LDA predicts that CsCl-type CeTe(110) surface (8.0 Å film) has a mean distance to the nearest neighbour of 3.192 Å, a distance between the film's outermost nuclei of 5.503 Å and a shortest distance between two atoms of 3.124 Å.